Computed values

amorphous In-Ga-Zn oxide (In:Ga:Zn = 3:1:1), O atom (neighbours Zn at 2.01 Å (which has 4 O), In at 2.15 Å (5 O), Zn at 2.22 Å (4 O), In at 2.22 Å (4 O); 3.47 Å from the defect) at an O vacancy (charge +1; the missing O was bonded to 4 In; nearest metals In at 2.1 Å, In at 2.2 Å, In at 2.5 Å, In at 2.6 Å and In at 3.6 Å) | HSE06 on r2SCAN geometries (remark: not checked against measurements; a learned potential made the glass; the structure isn't a minimum in HSE06; this form is never the stable one in HSE06) | Fermi contact coupling A_iso of ¹⁷O -83.0 MHz | principal value of A(¹⁷O) with the smallest magnitude -64.0 MHz | ¹⁷O hyperfine coupling Ayy (intermediate-magnitude principal value) -65.0 MHz | largest-magnitude principal component of the oxygen-17 hyperfine interaction -119 MHz
amorphous In-Zn-O with In:Zn = 1:5, O atom (neighbours Zn at 2.04 Å (which has 5 O), Zn at 2.05 Å (4 O), In at 2.22 Å (6 O), In at 2.31 Å (5 O), In at 2.61 Å (6 O); H at 2.25 Å; 2.25 Å from the defect) at interstitial H (charge 0; as H on metal; nearest metals Zn at 1.7 Å, Zn at 2.2 Å, Zn at 2.6 Å, In at 2.6 Å and Zn at 2.6 Å) | r²SCAN (remark: a learned potential made the glass; this form is never the stable one in HSE06) | Fermi contact coupling A_iso of ¹⁷O -32.5 MHz | principal value of A(¹⁷O) with the smallest magnitude -16.9 MHz | ¹⁷O hyperfine coupling Ayy (intermediate-magnitude principal value) -17.0 MHz | largest-magnitude principal component of the oxygen-17 hyperfine interaction -63.6 MHz
low-density amorphous InGaZnO₄ (4.75 g/cm³), O atom (neighbours Zn at 1.96 Å (which has 4 O), Zn at 2.01 Å (4 O), Zn at 2.09 Å (4 O), In at 2.15 Å (3 O); 3.47 Å from the defect) at an O vacancy holding one H (charge 0; as H on metal; the missing O was bonded to 1 In, 1 Ga and 1 Zn; nearest metals In at 1.8 Å, Zn at 2.0 Å, Ga at 2.3 Å, In at 3.7 Å and Zn at 4.1 Å) | r²SCAN (remark: not checked against measurements; a learned potential made the glass; this form is never the stable one in HSE06) | Fermi contact coupling A_iso of ¹⁷O -91.0 MHz | principal value of A(¹⁷O) with the smallest magnitude -73.0 MHz | ¹⁷O hyperfine coupling Ayy (intermediate-magnitude principal value) -74.0 MHz | largest-magnitude principal component of the oxygen-17 hyperfine interaction -125 MHz
amorphous In-Ga-O with In:Ga = 1:2, O atom (neighbours Ga at 1.81 Å (which has 3 O), Ga at 1.98 Å (6 O), In at 2.02 Å (6 O); 3.26 Å from the defect) at an O vacancy (charge +1; the missing O was bonded to 2 In and 1 Ga; nearest metals Ga at 1.9 Å, In at 2.1 Å, In at 2.7 Å, Ga at 3.5 Å and Ga at 3.5 Å) | LAK on r2SCAN geometries (remark: not checked against measurements; a learned potential made the glass; this form is never the stable one in HSE06) | Fermi contact coupling A_iso of ¹⁷O -26.1 MHz | principal value of A(¹⁷O) with the smallest magnitude -14.3 MHz | ¹⁷O hyperfine coupling Ayy (intermediate-magnitude principal value) -14.7 MHz | largest-magnitude principal component of the oxygen-17 hyperfine interaction -49.1 MHz
amorphous In-Ga-Zn oxide (In:Ga:Zn = 1:3:2), O atom (neighbours Ga at 1.85 Å (which has 4 O), Ga at 1.88 Å (5 O), In at 2.18 Å (5 O); 2.32 Å from the defect) at interstitial H (charge 0; as H on metal; nearest metals In at 2.2 Å, Ga at 2.7 Å, Ga at 2.9 Å, Zn at 3.0 Å and Zn at 3.0 Å) | r²SCAN (remark: a learned potential made the glass; this form is never the stable one in HSE06) | Fermi contact coupling A_iso of ¹⁷O -27.6 MHz | principal value of A(¹⁷O) with the smallest magnitude -13.6 MHz | ¹⁷O hyperfine coupling Ayy (intermediate-magnitude principal value) -14.1 MHz | largest-magnitude principal component of the oxygen-17 hyperfine interaction -55.3 MHz
non-crystalline In–Ga–Zn oxide with [In]:[Ga]:[Zn] = 1:4:1, O atom (neighbours Ga at 1.87 Å (which has 4 O), Ga at 1.87 Å (3 O), Ga at 2.13 Å (5 O), In at 2.56 Å (6 O); 2.9 Å from the defect) at an O vacancy (charge +1; the missing O was bonded to 3 Ga and 1 Zn; nearest metals Ga at 1.7 Å, Ga at 2.0 Å, Ga at 2.4 Å, Zn at 2.6 Å and Ga at 3.6 Å) | r²SCAN (remark: not checked against measurements; a learned potential made the glass; this form is never the stable one in HSE06) | Fermi contact coupling A_iso of ¹⁷O -29.6 MHz | principal value of A(¹⁷O) with the smallest magnitude -18.6 MHz | ¹⁷O hyperfine coupling Ayy (intermediate-magnitude principal value) -18.8 MHz | largest-magnitude principal component of the oxygen-17 hyperfine interaction -51.4 MHz
non-crystalline In–Ga–Zn oxide with [In]:[Ga]:[Zn] = 2:1:1, O atom (neighbours Ga at 1.84 Å (which has 4 O), In at 2.11 Å (4 O), In at 2.18 Å (5 O); 3.23 Å from the defect) at an O vacancy (charge +1; the missing O was bonded to 4 In; nearest metals In at 1.9 Å, In at 2.3 Å, In at 2.5 Å, In at 2.7 Å and In at 3.6 Å) | r²SCAN (remark: not checked against measurements; a learned potential made the glass; this form is never the stable one in HSE06) | Fermi contact coupling A_iso of ¹⁷O -47.7 MHz | principal value of A(¹⁷O) with the smallest magnitude -38.7 MHz | ¹⁷O hyperfine coupling Ayy (intermediate-magnitude principal value) -38.9 MHz | largest-magnitude principal component of the oxygen-17 hyperfine interaction -65.5 MHz
amorphous Ga-Zn-O with Ga:Zn = 2:1, O atom (neighbours Ga at 1.81 Å (which has 4 O), Ga at 1.86 Å (3 O), Zn at 1.98 Å (5 O); 2.92 Å from the defect) at an O vacancy (charge +1; the missing O was bonded to 2 Ga and 2 Zn; nearest metals Ga at 1.8 Å, Zn at 2.1 Å, Ga at 2.4 Å, Zn at 2.5 Å and Ga at 3.4 Å) | LAK on r2SCAN geometries (remark: not checked against measurements; a learned potential made the glass; this form is never the stable one in HSE06) | Fermi contact coupling A_iso of ¹⁷O -53.4 MHz | principal value of A(¹⁷O) with the smallest magnitude -43.1 MHz | ¹⁷O hyperfine coupling Ayy (intermediate-magnitude principal value) -43.6 MHz | largest-magnitude principal component of the oxygen-17 hyperfine interaction -73.6 MHz
non-crystalline In–Ga–Zn oxide with [In]:[Ga]:[Zn] = 1:2:1, O atom (neighbours Ga at 1.85 Å (which has 4 O), Zn at 1.93 Å (4 O), Zn at 1.98 Å (5 O); 2.59 Å from the defect) at interstitial H (charge 0; as H on metal; nearest metals Zn at 1.7 Å, Ga at 2.3 Å, Ga at 2.6 Å, Ga at 2.9 Å and Ga at 3.0 Å) | LAK on r2SCAN geometries (remark: a learned potential made the glass; this form is never the stable one in HSE06) | Fermi contact coupling A_iso of ¹⁷O -20.8 MHz | principal value of A(¹⁷O) with the smallest magnitude -6.0 MHz | ¹⁷O hyperfine coupling Ayy (intermediate-magnitude principal value) -6.3 MHz | largest-magnitude principal component of the oxygen-17 hyperfine interaction -50.3 MHz
amorphous In-Ga oxide (In:Ga = 1:5), O atom (neighbours Ga at 1.87 Å (which has 4 O), Ga at 2.00 Å (4 O), In at 2.32 Å (6 O), In at 2.39 Å (5 O); 2.94 Å from the defect) at an O vacancy (charge +1; the missing O was bonded to 1 In and 2 Ga; nearest metals In at 2.0 Å, Ga at 2.0 Å, Ga at 3.1 Å, Ga at 3.1 Å and Ga at 3.5 Å) | r²SCAN (remark: not checked against measurements; a learned potential made the glass; this form is never the stable one in HSE06) | Fermi contact coupling A_iso of ¹⁷O -95.0 MHz | principal value of A(¹⁷O) with the smallest magnitude -83.0 MHz | ¹⁷O hyperfine coupling Ayy (intermediate-magnitude principal value) -84.0 MHz | largest-magnitude principal component of the oxygen-17 hyperfine interaction -117 MHz
non-crystalline In–Ga–Zn oxide with [In]:[Ga]:[Zn] = 1:1:2, O atom (neighbours Zn at 1.95 Å (which has 4 O), Zn at 1.98 Å (5 O), In at 2.16 Å (6 O), Zn at 2.17 Å (5 O); H at 2.28 Å; 2.28 Å from the defect) at interstitial H (charge 0; as H on metal; nearest metals Zn at 1.7 Å, Zn at 2.3 Å, In at 2.7 Å, Ga at 2.7 Å and Zn at 3.0 Å) | r²SCAN (remark: a learned potential made the glass; this form is never the stable one in HSE06) | Fermi contact coupling A_iso of ¹⁷O -39.0 MHz | principal value of A(¹⁷O) with the smallest magnitude -10.0 MHz | ¹⁷O hyperfine coupling Ayy (intermediate-magnitude principal value) -11.0 MHz | largest-magnitude principal component of the oxygen-17 hyperfine interaction -96.0 MHz
amorphous In-Ga-Zn oxide (In:Ga:Zn = 2:1:2), O atom (neighbours Ga at 1.89 Å (which has 3 O), Zn at 2.04 Å (4 O), In at 2.13 Å (4 O), In at 2.46 Å (6 O); 2.41 Å from the defect) at an O vacancy (charge +1; the missing O was bonded to 1 In, 1 Ga and 1 Zn; nearest metals Ga at 1.8 Å, Zn at 1.9 Å, In at 2.4 Å, Zn at 3.3 Å and Zn at 3.4 Å) | r²SCAN (remark: not checked against measurements; a learned potential made the glass; this form is never the stable one in HSE06) | Fermi contact coupling A_iso of ¹⁷O -36.3 MHz | principal value of A(¹⁷O) with the smallest magnitude -24.5 MHz | ¹⁷O hyperfine coupling Ayy (intermediate-magnitude principal value) -24.6 MHz | largest-magnitude principal component of the oxygen-17 hyperfine interaction -60.0 MHz
non-crystalline In–Ga–Zn oxide with [In]:[Ga]:[Zn] = 1:3:6, O atom (neighbours Ga at 1.84 Å (which has 4 O), Ga at 1.84 Å (4 O), Zn at 1.96 Å (3 O); 3.66 Å from the defect) at an O vacancy holding one H (charge 0; as H on metal; the missing O was bonded to 4 Zn; nearest metals Zn at 2.0 Å, Zn at 2.0 Å, Zn at 2.0 Å, Zn at 2.2 Å and Zn at 3.2 Å) | LAK on r2SCAN geometries (remark: not checked against measurements; a learned potential made the glass; it may ionize in a larger cell; this form is never the stable one in HSE06) | Fermi contact coupling A_iso of ¹⁷O -49.0 MHz | principal value of A(¹⁷O) with the smallest magnitude -42.3 MHz | ¹⁷O hyperfine coupling Ayy (intermediate-magnitude principal value) -42.3 MHz | largest-magnitude principal component of the oxygen-17 hyperfine interaction -62.4 MHz
amorphous Ga-Zn oxide (Ga:Zn = 1:2), O atom (neighbours Ga at 1.79 Å (which has 3 O), Zn at 1.94 Å (4 O), Zn at 1.97 Å (4 O); 2.81 Å from the defect) at an O vacancy (charge +1; the missing O was bonded to 1 Ga and 3 Zn; nearest metals Ga at 1.6 Å, Zn at 2.0 Å, Zn at 2.2 Å, Zn at 2.3 Å and Zn at 3.2 Å) | HSE06 on r2SCAN geometries (remark: not checked against measurements; a learned potential made the glass; this form is never the stable one in HSE06) | Fermi contact coupling A_iso of ¹⁷O -33.7 MHz | principal value of A(¹⁷O) with the smallest magnitude -18.2 MHz | ¹⁷O hyperfine coupling Ayy (intermediate-magnitude principal value) -18.9 MHz | largest-magnitude principal component of the oxygen-17 hyperfine interaction -64.1 MHz
amorphous In-Ga-O with In:Ga = 2:1, O atom (neighbours Ga at 1.84 Å (which has 3 O), In at 2.10 Å (6 O), In at 2.11 Å (5 O); 3.34 Å from the defect) at an O vacancy (charge +1; the missing O was bonded to 2 In and 2 Ga; nearest metals Ga at 1.8 Å, In at 2.5 Å, Ga at 2.6 Å, In at 2.8 Å and Ga at 3.4 Å) | HSE06 on r2SCAN geometries (remark: not checked against measurements; a learned potential made the glass; it may ionize in a larger cell; this form is never the stable one in HSE06) | Fermi contact coupling A_iso of ¹⁷O -48.8 MHz | principal value of A(¹⁷O) with the smallest magnitude -42.9 MHz | ¹⁷O hyperfine coupling Ayy (intermediate-magnitude principal value) -43.4 MHz | largest-magnitude principal component of the oxygen-17 hyperfine interaction -60.0 MHz
amorphous Ga₂O₃ (a-Ga₂O₃), O atom (neighbours Ga at 1.83 Å (which has 4 O), Ga at 1.85 Å (4 O), Ga at 1.99 Å (4 O); 2.99 Å from the defect) at an O vacancy holding one H (charge 0; as H on metal; the missing O was bonded to 3 Ga; nearest metals Ga at 1.9 Å, Ga at 2.0 Å, Ga at 2.4 Å, Ga at 3.4 Å and Ga at 3.6 Å) | LAK on r2SCAN geometries (remark: not checked against measurements; a learned potential made the glass; it may ionize in a larger cell; this form is never the stable one in HSE06) | Fermi contact coupling A_iso of ¹⁷O -189 MHz | principal value of A(¹⁷O) with the smallest magnitude -183 MHz | ¹⁷O hyperfine coupling Ayy (intermediate-magnitude principal value) -183 MHz | largest-magnitude principal component of the oxygen-17 hyperfine interaction -200 MHz
amorphous In-Ga-Zn oxide (In:Ga:Zn = 4:1:1), O atom (neighbours Zn at 1.95 Å (which has 4 O), Zn at 1.99 Å (5 O), Zn at 2.13 Å (4 O), In at 2.14 Å (3 O); 3.32 Å from the defect) at an O vacancy holding one H (charge 0; as H on metal; the missing O was bonded to 1 In and 2 Ga; nearest metals In at 1.9 Å, Zn at 2.0 Å, In at 2.4 Å, In at 2.5 Å and Ga at 3.4 Å) | LAK on r2SCAN geometries (remark: not checked against measurements; a learned potential made the glass; the structure isn't a minimum in HSE06; this form is never the stable one in HSE06) | Fermi contact coupling A_iso of ¹⁷O -33.2 MHz | principal value of A(¹⁷O) with the smallest magnitude -22.4 MHz | ¹⁷O hyperfine coupling Ayy (intermediate-magnitude principal value) -22.6 MHz | largest-magnitude principal component of the oxygen-17 hyperfine interaction -54.5 MHz
amorphous Ga-Zn-O with Ga:Zn = 1:1, O atom (neighbours Ga at 1.90 Å (which has 4 O), Ga at 1.92 Å (4 O), Ga at 2.12 Å (4 O), Zn at 2.38 Å (5 O); 1.84 Å from the defect) at an O vacancy (charge +1; the missing O was bonded to 1 Ga and 2 Zn; nearest metals Ga at 1.6 Å, Zn at 1.6 Å, Zn at 2.5 Å, Ga at 3.3 Å and Ga at 3.3 Å) | HSE06 on r2SCAN geometries (remark: not checked against measurements; a learned potential made the glass; this form is never the stable one in HSE06) | Fermi contact coupling A_iso of ¹⁷O -100 MHz | principal value of A(¹⁷O) with the smallest magnitude -85.0 MHz | ¹⁷O hyperfine coupling Ayy (intermediate-magnitude principal value) -85.0 MHz | largest-magnitude principal component of the oxygen-17 hyperfine interaction -131 MHz
amorphous In-Ga oxide (In:Ga = 1:1), O atom (neighbours In at 2.10 Å (which has 7 O), In at 2.10 Å (5 O), In at 2.17 Å (4 O), In at 2.28 Å (7 O); 2.95 Å from the defect) at an O vacancy (charge +1; the missing O was bonded to 3 In and 1 Ga; nearest metals Ga at 2.1 Å, In at 2.1 Å, In at 2.3 Å, In at 2.5 Å and Ga at 3.3 Å) | LAK on r2SCAN geometries (remark: not checked against measurements; a learned potential made the glass; this form is never the stable one in HSE06) | Fermi contact coupling A_iso of ¹⁷O -68.0 MHz | principal value of A(¹⁷O) with the smallest magnitude -57.4 MHz | ¹⁷O hyperfine coupling Ayy (intermediate-magnitude principal value) -57.6 MHz | largest-magnitude principal component of the oxygen-17 hyperfine interaction -88.8 MHz
amorphous Ga-Zn-O with Ga:Zn = 1:5, O atom (neighbours Ga at 1.80 Å (which has 3 O), Zn at 1.94 Å (4 O), Zn at 2.00 Å (5 O); 3.05 Å from the defect) at an O vacancy (charge +1; the missing O was bonded to 2 Ga and 1 Zn; nearest metals Ga at 1.4 Å, Ga at 1.7 Å, Zn at 2.6 Å, Zn at 3.1 Å and Zn at 3.2 Å) | LAK on r2SCAN geometries (remark: not checked against measurements; a learned potential made the glass; the structure isn't a minimum in HSE06; this form is never the stable one in HSE06) | Fermi contact coupling A_iso of ¹⁷O -20.8 MHz | principal value of A(¹⁷O) with the smallest magnitude -8.3 MHz | ¹⁷O hyperfine coupling Ayy (intermediate-magnitude principal value) -8.8 MHz | largest-magnitude principal component of the oxygen-17 hyperfine interaction -45.2 MHz
non-crystalline In–Ga–Zn oxide with [In]:[Ga]:[Zn] = 2:1:3, O atom (neighbours Ga at 1.81 Å (which has 3 O), In at 2.12 Å (6 O), Ga at 2.12 Å (5 O); 5.46 Å from the defect) at an O vacancy holding one H (charge 0; as H on metal; the missing O was bonded to 1 In and 3 Zn; nearest metals Zn at 1.9 Å, Zn at 2.2 Å, In at 2.2 Å, Zn at 2.4 Å and Zn at 3.2 Å) | r²SCAN (remark: not checked against measurements; a learned potential made the glass; it may ionize in a larger cell; this form is never the stable one in HSE06) | Fermi contact coupling A_iso of ¹⁷O -41.7 MHz | principal value of A(¹⁷O) with the smallest magnitude -29.1 MHz | ¹⁷O hyperfine coupling Ayy (intermediate-magnitude principal value) -29.7 MHz | largest-magnitude principal component of the oxygen-17 hyperfine interaction -66.2 MHz
amorphous In-Ga-Zn oxide (In:Ga:Zn = 3:2:1), O atom (neighbours Ga at 1.82 Å (which has 3 O), Ga at 1.89 Å (4 O), In at 2.12 Å (6 O); 3.03 Å from the defect) at an O vacancy (charge +1; the missing O was bonded to 1 In and 2 Ga; nearest metals In at 2.1 Å, Ga at 2.2 Å, Ga at 2.4 Å, Ga at 3.2 Å and In at 3.8 Å) | LAK on r2SCAN geometries (remark: not checked against measurements; a learned potential made the glass; this form is never the stable one in HSE06) | Fermi contact coupling A_iso of ¹⁷O -74.0 MHz | principal value of A(¹⁷O) with the smallest magnitude -62.8 MHz | ¹⁷O hyperfine coupling Ayy (intermediate-magnitude principal value) -63.0 MHz | largest-magnitude principal component of the oxygen-17 hyperfine interaction -96.2 MHz
amorphous In-Zn-O with In:Zn = 1:1, O atom (neighbours Zn at 2.02 Å (which has 4 O), Zn at 2.02 Å (4 O), Zn at 2.06 Å (4 O), In at 2.14 Å (4 O); 2.36 Å from the defect) at an O vacancy (charge +1; the missing O was bonded to 2 In and 2 Zn; nearest metals Zn at 1.9 Å, In at 2.0 Å, In at 2.1 Å, Zn at 2.3 Å and Zn at 3.1 Å) | HSE06 on r2SCAN geometries (remark: not checked against measurements; a learned potential made the glass; it may ionize in a larger cell; this form is never the stable one in HSE06) | Fermi contact coupling A_iso of ¹⁷O -58.8 MHz | principal value of A(¹⁷O) with the smallest magnitude -50.3 MHz | ¹⁷O hyperfine coupling Ayy (intermediate-magnitude principal value) -50.3 MHz | largest-magnitude principal component of the oxygen-17 hyperfine interaction -76.0 MHz
non-crystalline In–Ga–Zn oxide with [In]:[Ga]:[Zn] = 5:1:6, O atom (neighbours Zn at 1.95 Å (which has 4 O), Zn at 2.06 Å (4 O), In at 2.14 Å (4 O), In at 2.24 Å (6 O); 2.94 Å from the defect) at an O vacancy (charge +1; the missing O was bonded to 2 In and 1 Ga; nearest metals Ga at 1.6 Å, In at 2.0 Å, Zn at 3.2 Å, Zn at 3.3 Å and In at 3.3 Å) | r²SCAN (remark: not checked against measurements; a learned potential made the glass; this form is never the stable one in HSE06) | Fermi contact coupling A_iso of ¹⁷O -21.7 MHz | principal value of A(¹⁷O) with the smallest magnitude -10.4 MHz | ¹⁷O hyperfine coupling Ayy (intermediate-magnitude principal value) -10.5 MHz | largest-magnitude principal component of the oxygen-17 hyperfine interaction -44.1 MHz